Al(Me-amd)(CH3) adsorbed on Ru(10-15), Me-amd: N,N'-dimethylacetamidinate
functional: rev-vdW-DF2
remark: some starts fell apart, so it may be short-lived
C–C bond length in the adsorbate: 1.50 Å

α-cristobalite SiO2(101) surface with 4.9 NH2/nm², band of the N-H stretch of NH2 bonded to Hf and Si (the lower in wavenumber of 2 such; one mode per cell) at the reacting site after the step N-H* + HfCl4 → N-HfCl3* + HCl, 1.6 nm² cell
functional: HSE06-D3(BJ)
remark: not checked against measurements; one of several forms of this termination; the product may have lower forms
surface-normal component of the infrared intensity per cell: 0.0 km/mol

c-silicon, oxygen-antimony pair (O(i)–Sb(Si)), charge +1, C1 but nearly Cs symmetry, atom: the defect's O, with 2 Si as neighbours
functional: r²SCAN
Einstein frequency along the stiffest axis (all other atoms fixed): 1049 cm^-1
Einstein wavenumber along the intermediate principal axis (all other atoms fixed): 152 cm^-1
single-atom vibrational frequency in the softest direction with all other atoms frozen: 122 cm^-1

Si2N2O (Cmc21), Ti on Si's site, charge -1, spin 1/2, about C1 symmetry, nucleus: O with 1 Si at 1.59 Å and 1 Ti at 1.84 Å, 1.84 Å from the atom with the most spin
functional: DD-PBE0 on HSE06 geometries
¹⁷O Fermi contact term: 5.54 MHz
electron–nuclear dipolar coupling constant T for ¹⁷O (A∥ = A_iso + 2T): 1.36 MHz
oxygen-17 quadrupole coupling constant (QCC): -2.44 MHz
net unpaired spin inside the atomic Voronoi polyhedron: 0.011 electrons

W (tungsten) (Im-3m), beryllium on the tungsten sublattice at the γus configuration for (110) slip by 1/2[1-11]
functional: r²SCAN
nearest-neighbour distance of Be at the site closest to the fault plane: 2.626 Å
beryllium Bader net charge away from the fault (bulk-like site): 1.04 e
shortest bond length of Be in the bulk-like region away from the fault: 2.734 Å
V_rel (far from the fault): -4.5 Å^3

aqueous cleavage of the Sn-O bond of Sn(OH)3-OIn(OH)2(H2O) (a cluster model of an oxide of In, Ga, Zn or Sn, such as IGZO or ITO) by oxalic acid, 3 further explicit waters, etchant at 1 mol/L, a path on which the metal first binds the new group
functional: LC-ωPBE-D3(BJ)/SMD//B3LYP-D4
remark: this method missed its lab check; includes the metal's uptake of water; the metal may hold too few waters; forms with a further bridge, which can be much lower, were left out
free energy of the pre-reaction complex with respect to the isolated reactants at 25 °C: -26.2 kJ mol⁻¹
G(intermediate) − G(separated reactants) at 25 °C (bond intact, new non-aqua ligand on the metal): -71.4 kJ mol⁻¹
Gibbs free energy of TS2 (Sn–O bond cleavage) relative to the separated reactants at 25 °C: -0.6 kJ mol⁻¹
Gibbs free energy of the product complex relative to the separated reactants at 25 °C: -15.5 kJ mol⁻¹

α-Al2O3(0001)-supported Sb_4 cluster (bare support), lowest form found, unreacted with the surface
functional: HSE06+D3(BJ)//r²SCAN+rVV10
remark: the same calculation in r2SCAN+rVV10 missed its lab check
energy gain per atom on clustering of isolated adatoms (positive if clustering is favorable): 1.49 eV
Eb = (E_slab + n E_atom − E_cluster/slab)/n: 2.67 eV
splitting energy into 2-atom + 2-atom adsorbed clusters: 1.69 eV

CH3C(CH)N adsorbed on the Al-terminated Al3Ta(110) surface
functional: rev-vdW-DF2
remark: this method missed its lab check
reaction energy to form it from the gases CH4, NH3 and H2: 2.51 eV

gas-phase reaction TaF5(PH3) → TaF5 + PH3
functional: a collision-limit estimate on CCSD(T)//PBE0-D3(BJ)
remark: not checked against measurements
log10 of an upper bound on the high-pressure rate constant in s⁻¹ at 200 °C: 10.0
log10 of an upper bound on the high-pressure rate constant in s⁻¹ at 300 °C: 11.0
log10 of an upper bound on the high-pressure rate constant in s⁻¹ at 400 °C: 11.8

diffusion of the Si self-interstitial along the coincidence interface of B20 CoSi(001) with Ru(0001), matched at 5:15 surface cells, rotated by 11.6°, Ru strained by 2.5% and -1.4%
functional: GGA-PBEsol
remark: the same calculation in r2SCAN missed its lab check; an idealized interface; not relaxed in its magnetic state; the defect's lowest form includes an antisite, and might come apart; the interface was relaxed in a higher electronic state
point-defect segregation energy from bulk CoSi (negative if exothermic): -4.97 eV

the gas-phase dissociative electron attachment e⁻ + SiMe(NH2) → Si(NH2) + CH3⁻
functional: CCSD(T)//ωB97X-D3(BJ)
remark: not checked against measurements
0 K thermochemical limit for the reaction: 3.04 eV

polar Pca2₁ ZrO2 containing Cr on 6.25% of cation sites together with compensating O-site vacancies on 1.56% of O sites, stress-free, one quasi-random Zr30Cr2O63 cell, uniform polarization reversal with oxygen crossing the cation planes, through Pbcm
functional: r²SCAN
remark: not checked against measurements
polarisation switching barrier: 181.2 meV per formula unit
ΔE between final and initial polarization states, E_final − E_initial, with dopants kept on their original sites: 30.2 meV per formula unit
spontaneous polarization Ps (half the switched charge along c): 74.7 μC/cm²

amorphous phase of In-Ga-Zn-O with 1:3:2 cation stoichiometry, O atom (bonded to 1 In, 1 Ga and 2 Zn; 3.90 Å from the defect) at an O vacancy (charge +2; the missing O was bonded to 2 In and 1 Zn; nearest metals In at 2.2 Å, In at 2.5 Å, Zn at 2.7 Å, Ga at 3.4 Å and Ga at 3.5 Å)
functional: r²SCAN
remark: not checked against measurements; a learned potential made the glass; includes a lasting rearrangement of the glass; without the cell's charged background, about 0.2 eV higher per unit of positive charge; with the core hole its sign may differ
ΔEB(O 1s, initial state) with respect to the pristine-film O average: 0.10 eV
initial-state O 1s core-level binding energy shift relative to the same atom in the defect-free structure: 0.02 eV

ScAl7N8 (Cm), Ti on Sc's site, an ordered alloy
functional: HSE
remark: this method missed its lab check on levels
spectral width of the emission at room temperature (h⁺ capture, initial q = 0): 0.68 eV

clean Cu(111) surface, reaction SiH3(NiPr2) → SiH2(NiPr2)* + H* (SiH3(NiPr2) = (diisopropylamino)silane) at a full inhibitor layer of butanethiol (bound by BuSH → C4H9S* + ½ H2; 6.1 per nm²), less one molecule per cell,, 1.48 nm² cell, gas at 10 Pa
functional: transition-state theory on r²SCAN+rVV10
remark: not checked against measurements; with estimated vibrations
kB T² d ln k/dT for the reaction from the adsorbed state at 250 °C: 1.64 eV
log10 A (s⁻¹), reaction from the adsorbed state, 250 °C: 12.4
common logarithm of the forward reaction rate coefficient (per second, from the adsorbed state) at 250 °C: -3.4
decadic logarithm of the reverse reaction rate constant, k in s⁻¹, at 250 °C: 8.4
log10 of the reactive sticking coefficient at 250 °C: -17.0

gas-phase reaction Rh(hfac)(C2H4)2 → Rh(hfac)(C2H4) + C2H4, hfac: hexafluoroacetylacetonato
functional: a collision-limit estimate on r²SCAN-D4//PBE0-D3(BJ)
remark: not checked against measurements
log10 of an upper bound on the high-pressure rate constant in s⁻¹ at 200 °C: -1.9
log10 of an upper bound on the high-pressure rate constant in s⁻¹ at 300 °C: 1.8
log10 of an upper bound on the high-pressure rate constant in s⁻¹ at 400 °C: 4.3

H2SO4-assisted Si(OH)3-NHSiH3 + H2O reaction (aqueous Si–N cleavage, silicon nitride cluster model), 3 further explicit waters, etchant at 1 mol/L, its parts already together, associative path
functional: ωB97M-V/C-PCM//B3LYP-D4
remark: this method missed its lab check; ωB97M-V's Si-N barriers are far below those from measured etch rates
overall free-energy barrier ΔG‡ (25 °C, largest climb from the reactants or any earlier minimum): 26.7 kJ mol⁻¹
common logarithm of the transition-state theory (TST) rate per bond per second with 1 molar pre-associated etchant at 25 °C: 8.1

1.85 at.% Bi-substituted Ge (Fd-3m, impurity density 8.1×10²⁰ cm⁻³), periodic array of neutral dopants, at the undoped r2SCAN lattice, no spin-orbit coupling, conduction band edge taken at L
functional: HSE06 on r²SCAN geometries
remark: not checked against measurements; the sampled k-points may miss some valleys
electron Fermi energy (EF − Ec) with the donors replaced by host atoms and their electrons compensated by jellium: 0.435 eV

gas-phase reaction Mg(NHMe)2 → MgH(NHMe) + HN=CH2
functional: ωB97M-V//PBE0-D3(BJ)
remark: not checked against measurements
heat of reaction at 298 K (ΔH, negative if exothermic): 144.4 kJ mol⁻¹
free energy change ΔG for the reaction at 298 K, 1 bar: 100 kJ mol⁻¹
free energy change ΔG for the reaction at 500 K, 1 bar: 67 kJ mol⁻¹
free energy change ΔG for the reaction at 700 K, 1 bar: 35 kJ mol⁻¹

hydroxylated (-111) surface of monoclinic ZrO2 with 4.5 bridging OH groups per nm², surface O atom (bonded to 2 Zr, and to Hf of the adsorbate; 0.3 Å below the adsorbate-free surface's top heavy atom) beside the adsorbed product of the step O-H* + HfCl4 → O-HfCl3* + HCl, coverage 0.75 per nm²
functional: PBEsol ΔSCF on r²SCAN+rVV10 geometries
remark: its lab check passed, but had no case like this; the product may have lower forms
O 1s core ionization energy (relative to the vacuum level of the surface with no adsorbate, calibrated using one experimental peak): 534.55 eV
O 1s relative binding energy (substrate line set to zero): -0.28 eV

Hf2Si (I4/mcm), interstitial N
functional: r²SCAN
remark: not checked against measurements
ΔEf relative to the most stable N site (Hf-rich limit set by E_f = 0 for a native defect): 0.36 eV
ΔEf relative to the most stable N site (Si-rich limit set by E_f = 0 for a native defect): 0.00 eV
relative formation energy of N (most stable site = 0) at chemical potentials midway between the two limits: 0.00 eV

β-Si3N4(0001) with 6.0 F and 6.0 NH per nm², recoil ejection of SiF from the surface, kick 25° from the outward normal at a random open azimuth to the group SiF as a whole, which has 3 Si-N bonds to the surface and whose Si lies 1.28 Å below the highest atom, 1.50 nm² cell at 0 K
functional: r²SCAN molecular dynamics
remark: not checked against measurements
residual outward E_trans of escaped SiF (est., E_recoil = 21.89 eV): 0.13 eV
residual outward E_trans of escaped SiF (est., E_recoil = 22.65 eV): 0.90 eV
residual outward E_trans of escaped SiF (est., E_recoil = 25.94 eV): 4.81 eV

LuPtSi (Pnma), r2SCAN structure, axes b < a < c
functional: HSE06 + Boltzmann transport with a constant mean free path
remark: not checked against measurements
orbital MR (B ⊥ I, Bλ = 100 T nm, three-axis average): 2.3 %
orbital MR (B ⊥ I, Bλ = 1000 T nm, three-axis average): 45 %
orbital Δρ/ρ (B ∥ I, three-axis average, Bℓ = 100 T nm): 1.4 %
orbital Δρ/ρ (B ∥ I, three-axis average, Bℓ = 1000 T nm): 25 %

aqueous cleavage of the Si-O bond of SiF3-OB(OH)3⁻ (a cluster model of borosilicate glass) by acid hydrolysis with H3O⁺, 3 further explicit waters, etchant at 1 mol/L, associative path
functional: ωB97M-V/SMD//B3LYP-D4
remark: this method missed its lab check
gas-phase electronic term ΔE‡_gas of the Gibbs energy of activation at 25 °C: 105.6 kJ mol⁻¹
continuum solvation contribution to ΔG‡ at 25 °C: -80.7 kJ mol⁻¹
ZPE contribution to ΔG‡ at 25 °C: -5.6 kJ mol⁻¹
thermal contribution to the activation enthalpy (excluding zero-point energy) at 25 °C: -4.4 kJ mol⁻¹
ΔG‡ − ΔH‡ at 25 °C (entropic term, −TΔS‡): 10.3 kJ mol⁻¹

TiAl (P4/mmm), B trapped at a vacancy of Al, B next to 8 Ti and 4 Al, including the vacancy's formation, B taken from α-rhombohedral B, removed Al referred to the pure element
functional: RPBE on rescaled r²SCAN geometries
remark: not checked against measurements; run without spin, though r2SCAN would give the crystal moments
energy of solution ΔE_sol (ZPE not included): 1.74 eV

P42/nmc-phase Hf0.5Zr0.5O2 with 6.25% Al and 6.25% Ga cation substitution, compensated by vacancies on 3.12% of the O sites, stress-free, one quasi-random Hf14Zr14Al2Ga2O62 cell
functional: DFT-LDA
remark: not checked against measurements; the tetragonal cell is distorted, and is tetragonal only on average
shortest edge length of the pseudo-cubic unit cell: 4.996 Å
intermediate edge length of the pseudocubic cell: 5.032 Å
longest cell edge in the pseudocubic setting: 5.132 Å

Ta (tantalum) (Im-3m), Ir solute–vacancy exchange jump into a neighboring Ta site, 2.86 Å jump with fractional vector 0.5, 0.5, 0.5
functional: RPBE
remark: not checked against measurements
activation barrier for the jump: 1.35 eV

3C-SiC (F-43m) with Ge on 1.56% of the Si sites (7.6×10²⁰ cm⁻³), periodic array of neutral dopants, at the undoped r2SCAN lattice, no spin-orbit coupling
functional: r²SCAN
remark: not checked against measurements
host-band free-carrier density normalised to the dopant density: 0.00

Co(CO)3 + Cl channel of gas-phase CoCl(CO)3 dissociation
functional: PBE0-D3(BJ)//ωB97X-D3(BJ)
remark: not checked against measurements; a ground state's spin is unsure
bond dissociation energy D_0: 3.46 eV

amorphous In-Ga-Zn oxide (In:Ga:Zn = 3:1:2), O atom (neighbours Zn at 1.99 Å (which has 4 O), In at 2.10 Å (4 O), In at 2.13 Å (6 O), In at 2.54 Å (7 O); 3.53 Å from the defect) at an O vacancy (charge +1; the missing O was bonded to 3 In and 1 Ga; nearest metals In at 2.0 Å, In at 2.2 Å, In at 2.3 Å, Ga at 2.9 Å and Zn at 3.2 Å)
functional: LAK on r²SCAN geometries
remark: a learned potential made the glass; this form is never the stable one in HSE06
atomic s spin population ρs in the PAW sphere: 0.005 electrons
p-orbital spin population in the atom's PAW sphere: 0.076 electrons

Ti6O (P-31m), r2SCAN structure
functional: HSE
(ρ₀λ)_a, constant mean free path: 26.4 ×10⁻¹⁶ Ω m²
ρ₀λ product along c (constant mean free path approximation): 12.1 ×10⁻¹⁶ Ω m²
ρ0λ from the directionally averaged conductivity in the constant-mean-free-path approximation: 18.9 ×10⁻¹⁶ Ω m²

SiO2/Si0.75Ge0.25(001) strained to Si, Si dangling bond (backed by two Si and one Ge, a centre of the Pb family) near the interface, 0.9 Å into the Si0.75Ge0.25 from interface 1, total charge 0, reaction: Si• + H2O → Si-OH + H
functional: HSE
remark: one path at one site in one model; the released atom ends up bonded, not free; not checked against measurements
forward activation energy: 1.00 eV